DFT results

H atom transfer from adsorbed CH$_3$CHCH to the Al-terminated Al$_3$Ta(110) surface, leaving CH$_3$CCH*
functional: RPBE//rev-vdW-DF2
activation barrier relative to the adsorbed reactant: 1.46 eV

third transition state in the aqueous cleavage of the Si-O bond of Si(OH)3-OSi(OH)3 (a cluster model of SiO2) by water, 2 further explicit waters, in pure water, associative path; at this point: Si-O breaks and H transfer
functional: ωB97M-V/SMD//B3LYP-D4
Wiberg index of the scissile Si–O bond to the leaving group: 0.41
IAO charge on the central Si atom: 1.87 e
charge of the departing O atom in the intrinsic atomic orbital basis: -0.94 e

rhombohedral LaAlO$_3$ (R$\bar{3}$c, #167), Si dopant on an Al site ($\mathrm{Si_{Al}}$), charge +1
functional: DFT-r2SCAN
average Bader charge of 6 O atoms 1.8 Å from the defect center: -1.56 e
average Bader charge of 8 La atoms 3.3 Å from the defect center: 2.16 e
average Bader charge of 3 Al atoms 3.8 Å from the defect center: 2.52 e

Si(111):H, one H on each top Si atom, after substituting Br for 7.8 H per nm², 1.15 nm² cell
functional: r2SCAN+rVV10
remark: from a provisional projection
Br-Si ICOHP (avg.), added Br attached to 1 Si: -6.37 eV
mean bromine–silicon bond order (ICOBI) for added bromine bound to 1 Si: 0.94

low-cristobalite SiO$_2$(101) surface with 4.9 F per 100 Å², etch step (*O)3SiF + H2O(g) → (*O)2SiF(OH) + *OH (H2O breaking the Si-O back bond), 1.63 nm² cell
functional: r2SCAN+rVV10
Si-O distance at the transition state (a bond that the reaction forms): 1.76 Å
O-H distance at the transition state (a bond that the reaction forms): 1.25 Å
scissile O–H bond length in the transition structure: 1.17 angstrom
scissile Si–O bond length in the transition structure: 1.88 angstrom
lower bound on the magnitude of the TS imaginary frequency: 992 cm^-1

amorphous InGaZnO_x (In/Ga/Zn molar ratio 4/2/3), nearest metal to an H on metal at an O vacancy holding two H (charge +2)
functional: LAK on r2SCAN geometries
remark: such values missed their lab check, which had only other elements; a learned potential made the glass
site-averaged magnitude of C_Q for ¹¹⁵In (4 sites with In in that position): 263 MHz
smallest ¹¹⁵In NMR quadrupolar coupling magnitude C_Q among 4 sites where the atom in question is indium: 191 MHz
maximum magnitude of the ¹¹⁵In quadrupolar coupling constant C_Q over 4 In sites: 343 MHz
¹¹⁵In C_Q magnitude std. dev. (1σ, 4 In sites): 71 MHz

zinc-blende AlP (F$\bar{4}$3m, #216), O interstitial ($\mathrm{O_{i}}$), with the pure elements as reservoirs
functional: r2SCAN with HSE06 band edges
remark: a lower state may be missing; not checked against measurements
defect formation energy at mid-gap: -1.91 eV
ground-state defect charge for E$_F$ − E$_V$ = E$_g$/2: 0.00 e

chlorinated monoclinic HfO$_2$($\bar{1}$11), with 2.3 terminal Cl and 6.9 bridging Cl per nm², etch step *HfCl2 + HCl(g) → *HfCl2-Cl + H (on 1 O) (HCl splitting its H-Cl bond), at a site where one Hf atom starts bonded to O at 1.98, O at 2.03, O at 2.06, O at 2.17, O at 2.31, Cl at 2.42, Cl at 2.73 Å, 1.31 nm² cell
functional: RPBE//r2SCAN+rVV10
remark: not checked against measurements; includes the strain of a crowded layer
activation energy E$_a$, referenced to the adsorbed state: 2.97 eV
transition-state energy vs. reactants at infinite separation: 3.01 eV
reverse reaction barrier: 0.12 eV
effective barrier, defined as the largest rise from any state to a later state: 3.01 eV

Y-doped rutile TiO$_2$ with 2 Y replacing Ti and 2 interstitial Li per 8 formula units, lowest arrangement found, stress-free, space group Ima2
functional: r2SCAN+rVV10
remark: not checked against measurements
effective coordination number of Y: 5.9
maximum displacement d$_{max}$ of Y from its ideal site: 0.10 angstrom
maximum displacement d$_{max}$ of O from its ideal site: 0.25 angstrom
mean bond distance around Li: 1.873 angstrom
length of the shortest bond to any lithium atom: 1.817 angstrom
effective coordination number of Li: 3.8

a-InGaZnO$_4$ obtained at a quenching rate of 3 K ps⁻¹, O atom (neighbours Zn at 1.88 Å (which has 3 O), In at 2.10 Å (5 O), In at 2.17 Å (4 O); 4.32 Å from the defect) at an O vacancy holding one H (charge 0; as H on metal; the missing O was bonded to 1 In, 1 Ga and 1 Zn; nearest metals Zn at 1.7 Å, In at 2.0 Å, Ga at 2.4 Å, Ga at 3.4 Å and Ga at 3.6 Å)
functional: HSE06 on r2SCAN geometries
remark: a learned potential made the glass; this form is never the stable one in HSE06
s contribution to the local spin moment in the PAW sphere: 0.009 electrons
p-electron spin moment of the atom within its PAW sphere: 0.072 electrons

NH$_2$* → NH* + H* on the Si/Ti-terminated C54-TiSi$_2$(131) surface (lattice parameters a < b < c)
functional: rev-vdW-DF2
d(N–H) at the transition state for the bond being cleaved: 1.41 angstrom
ν‡ (magnitude of the imaginary frequency, fixed slab): 1310 cm^-1
net Bader charge on the adsorbate in the activated complex: -1.12 e
ZPE correction to E$_a$,fwd: -0.18 eV

beta1-NiZn (P4/mmm, #123), r2SCAN structure
functional: DFT-HSE06
G/A (ballistic) across (001): 1.05 ×10¹⁵ S/m²
G/A (ballistic) across (100): 0.672 ×10¹⁵ S/m²
G/A (ballistic) across (110): 0.576 ×10¹⁵ S/m²
G/A (ballistic) across (101): 0.778 ×10¹⁵ S/m²
G/A (ballistic) across (111): 0.730 ×10¹⁵ S/m²

gaseous InH(OEt), name: ethoxohydridoindium
functional: binary-encounter-Bethe (BEB) theory on Hartree-Fock orbitals with an ωB97M-V threshold
remark: not checked against measurements
⟨σ$_{ion}$ v⟩ for Maxwellian electrons at kT_e = 2 eV: 4.4e-16 m³/s
⟨σ$_{ion}$ v⟩ for Maxwellian electrons at kT_e = 3 eV: 2.8e-15 m³/s
⟨σ$_{ion}$ v⟩ for Maxwellian electrons at kT_e = 5 eV: 1.6e-14 m³/s
⟨σ$_{ion}$ v⟩ for Maxwellian electrons at kT_e = 10 eV: 7.8e-14 m³/s

otherwise H-covered Si(001)-2×1, with its top two layers of Ge, reaction Cl* + H* → HCl(g) (recombinative desorption; both atoms leave one Ge atom) with both atoms from the first of two neighbouring top atoms that aren't dimerised (GeH-Cl and GeH-H), 2.36 nm² cell
functional: transition-state theory on ωB97M-V//r2SCAN+rVV10 with a CCSD(T) cluster correction
remark: r2SCAN+rVV10 missed its lab check on barriers
log10 k (k in s⁻¹) at 400 °C: -1.5
log10 k (k in s⁻¹) at 600 °C: 2.0
log10 k (k in s⁻¹) at 800 °C: 4.3
log10 k (k in s⁻¹) at 1000 °C: 5.8

one Cu atom on free-standing monolayer 1H-WSe2 with a vacancy of one W and three of its Se neighbours (cut from the upper face)
functional: rev-vdW-DF2 on r2SCAN+rVV10 geometries
remark: not checked against measurements; leaving the opening costs more; this method shows no barrier at that structure
permeation barrier through the sheet from the lower side, relative to the adsorption site where the atom lands: -0.01 eV

nitrided SiO2 on Si(001), Si atom (bonded to 1 H at 1.50 Å, 1 N at 1.75 Å and 2 Si at 2.33 to 2.35 Å; bonded to the added H; 1.3 Å into the Si from the interface) at a regular Si-Si bond with added H (charge -1; 1.2 Å into the Si from the interface) in a stack
functional: r2SCAN ΔSCF on HSE06 geometries
remark: atoms' shifts narrowly missed their lab check; one small model of the interface; atoms move off their sites; the frozen core made Si's shifts 12% too large in test molecules
BE(Si 2p) − mean BE(Si 2p inside defect-free Si): 0.40 eV

short-circuited Ru(0001)/Hf$_{0.5}$Zr$_{0.5}$O$_2$(111)/Ru(0001) capacitor with a polar Pca2_1 film, 6 cation planes thick, ordered alloy, hcp Ru strained to fit the film, abrupt single-domain model, polarization counted from cubic fluorite, with 1 O added for each outermost cation at its top interface, polarized toward the top interface
functional: r2SCAN+rVV10
remark: not checked against measurements
top-interface CBO shift from the stoichiometric-interface value: 0.62 eV

Nd-doped layered hexagonal AlN (8.33% of cation sites, layers held flat), stress-free, one quasi-random Al44Nd4N48 cell
functional: DFT-PBEsol
remark: not checked against measurements
a-axis length: 3.372 angstrom
cell length c: 4.296 angstrom

reaction SnCl$_3$(O$_2$CH)(g) + e⁻ → SnCl$_2$(O$_2$CH)(g) + Cl⁻(g)
functional: r2SCAN-D4//ωB97X-D3(BJ)
remark: not checked against measurements
0 K thermochemical threshold energy: -0.16 eV

Si(CH$_3$)$_3$ on Cu(111)
functional: rev-vdW-DF2
Bader net charge Q$_{ads}$: 0.04 e
ΔWF on adsorption, 0.9 nm² per adsorbate: -0.54 eV
wavenumber of the stiffest harmonic adsorbate mode: 3016 cm^-1

rupture of the Si–N linkage of the Si(NH$_2$)$_2$-NH moiety in a ring-shaped silicon nitride model cluster, Si(NH$_2$)$_2$NH(SiH$_2$NH)$_2$, by HF in water, 3 further explicit waters, etchant at 1 mol/L, associative path
functional: ωB97M-V/SMD//B3LYP-D4
remark: this method missed its lab check
complexation free energy at 25 °C (reactant complex minus separated reactants): -1.4 kJ/mol
Gibbs free energy of the first transition state (Si-F bond formation) relative to the separated reactants at 25 °C: 21.4 kJ/mol
relative free energy ΔG of the adduct IM1 at 25 °C (separated reactants taken as zero): -27.3 kJ/mol
second-intermediate free energy referenced to the free reactants (adduct, 25 °C): 14.9 kJ/mol
ΔG(TS3, H transfer) vs. separated reactants at 25 °C: 18.7 kJ/mol
free energy of adduct intermediate IM3 with respect to the isolated reactants at 25 °C: -7.6 kJ/mol

cyclo[CCH(O)CHCHCH]* → cyclo[CCCH(O)CHCH]* + H* on Ru(10$\bar{1}$5)
functional: RPBE//rev-vdW-DF2
remark: not checked against measurements
reaction energy with each species adsorbed separately: -0.20 eV

a single Ag adatom on bare TiN(111), ending in Ti
functional: RPBE
remark: the same calculation in r2SCAN+rVV10 missed its lab check on metal adatoms; the program warned about an electronic state; the slab's magnetism may be an artefact
energy of adsorption from the free atom (negative for stable adsorption): -2.497 eV

the reaction C2H5* → C2H4* + H* on Mo(110)
functional: r2SCAN+rVV10//rev-vdW-DF2
remark: not checked against measurements
reaction energy with each species adsorbed separately: -0.61 eV

gas-phase dissociative electron attachment e⁻ + CH2(SiMe3)2 → (CH3)3SiCHSi(CH3)3⁻ + H, parent molecule: bis(trimethylsilyl)methane
functional: B2GP-PLYP-D3(BJ)//ωB97X-D3(BJ)
remark: not checked against measurements
0 K thermochemical threshold energy: 2.63 eV

gas-phase dissociation GeMe3(NHMe)⁺ → GeMe3⁺ + NHMe
functional: ωB97M-V//ωB97X-D3(BJ)
remark: not checked against measurements
dissociation energy at 0 K: 2.03 eV

hydroxylated ($\bar{1}$11) face of monoclinic-phase ZrO$_2$ bearing 4.5 bridging OH groups per square nanometer, surface O atom (bonded to H and 3 Zr; 1.0 Å below the adsorbate-free surface's top heavy atom) beside reacted NF3 (split into NO (with O from the slab, with no bond to the surface) and 3 × F (on Zr)), coverage 0.75 per nm²
functional: r2SCAN ΔSCF on r2SCAN+rVV10 geometries
remark: its lab check passed, but had no case like this; other products may be lower
O 1s core ionization energy (relative to the vacuum level of the surface with no adsorbate, calibrated using one experimental peak): 536.35 eV
O 1s chemical shift referenced to the substrate's own O 1s line: 1.69 eV
initial-state contribution to the O 1s core-level shift relative to the substrate peak: 0.69 eV
final-state term of ΔE$_B$(O 1s) relative to the substrate peak: 1.00 eV

(0001)-oriented fluorinated wurtzite ZnO with 5.6 × 10¹⁴ bridging F/cm², after replacement of 1.8 × 10¹⁴ O/cm² with 2 F per O atom, reaction O(surface) + F2(g) → 2 F(surface) + 1/2 O2(g), 1.08 nm² cell
functional: HSE06//r2SCAN+rVV10
remark: not checked against measurements; a rebuilt layer, which a real surface needn't reach; the polar slab has an unscreened field
mean energy change of the reaction on going from zero to this coverage: -4.81 eV

splitting of the germanium model compound GeH(GeH$_3$)(OH)-GeH$_3$ at the Ge-Ge bond by the OH⁻ anion in water, 3 further explicit waters, etchant at 1 mol/L, an alternative to the lowest path found, direct path with no adduct
functional: LC-ωPBE-D3(BJ)/SMD//B3LYP-D4
remark: this method missed its lab check; ωB97M-V's barriers for Ge and SiGe are far above those from measured etch rates
Gibbs energy of activation at 25 °C taken as the largest increase from the reactants or any preceding minimum: 89.1 kJ/mol

w-AlN, Bi substitutional on Al
functional: DD-RSH-CAM
remark: a charge may not be stable
minimum stable charge q$_{min}$: -4 e

hydroxylated α-Al2O3(0001), with 15.3 bridging OH per nm², band of the symmetric Si-Cl stretch of Cl bonded to Si (mixed with the motion of the slab's own bonds; skeletal bend at Si bonded to three Cl and O; one mode per cell) at the reacting site after the step O-H* + SiCl4 → O-SiCl3* + HCl, 1.4 nm² cell
functional: DFT-PBEsol
remark: not checked against measurements; the product may have lower forms; less sure, as it couples to atoms that were held
absolute IR intensity A per cell (E-field perpendicular to the surface): 29 km/mol

tetragonal BaTiO$_3$(001) film (space group P4mm) between two short-circuited SrO-terminated SrMoO$_3$(001) electrodes, 17 cation planes thick, ending in TiO2, cubic perovskite SrMoO3 strained to fit the film, abrupt single-domain model
functional: r2SCAN+rVV10
remark: the same calculation in HSE06 missed its lab check; carriers spilled into the film in r2SCAN+rVV10, so barriers and fields reflect a pinned band edge, not the interface
E$_C$ − E$_F$ at the interface that the polarisation points away from: 0.16 eV
electron Schottky barrier height with polarization pointing toward the interface: -0.31 eV
hole barrier height for polarization directed away from the interface: 2.04 eV
p-type SBH (polarization into the interface): 2.52 eV